Simulation summary

- Ge2IrLa, (001)-oriented film, ~9 Å thick: GGA-PBEsol cell parameter a 4.345 Å, lattice parameter b 17.15 Å, nearest-neighbor distance averaged over all atoms 2.622 Å, z_max − z_min of the atomic positions 6.743 Å
- La3NiPt2Sn3, (10-10)-oriented film, ~13 Å thick, indexed on the ordered crystal's axes, outermost La replaced by Y: HSE calculated energy gap 0.00 eV
- Cd5S8Se2Zn5 in Cm, Bi_Se (site 2 of 2), substitution level 1/4: GGA-PBEsol (remark: doubtful) M_tot per cell 0.333 Bohr magnetons, largest atomic spin magnetic moment 0.079 Bohr magnetons
- AlAuS2 in P42/m, neutral V_Au, 32-atom supercell: r2SCAN+D3(BJ)-ATM M_tot per cell 1 Bohr magnetons, largest atomic spin magnetic moment 0.294 Bohr magnetons
- Co3Mo2Rh3 in Pm: HSE calculated energy gap 0.00 eV
- (110) Mo5NbTa4 surface in P4/mmm, 6.8 Å slab: r²SCAN nearest-neighbor distance averaged over all atoms 2.747 Å, film thickness (nucleus to nucleus) 4.511 Å, smallest interatomic separation 2.724 Å
- In2Ga3PSb4 in R3m, (11-20) surface, 4.3 Å film: r²SCAN calculated minimum direct energy gap 1.657 eV
- Ba3Sr in Cmcm, (001) surface, 13.7 Å film: HSE12s density of states N(E) averaged over approximately EF ± 0.2 eV 1.231 states/eV per atom